First-principles data

We ran sX-LDA on Be₃SeS₂ (C2/m, no. 12) (remark: doubtful: it includes the strain energy of another functional's geometry) and found that its BeSe–BeS mixing energy (P3̄m1 endmembers as reference) is 2.788 meV/atom.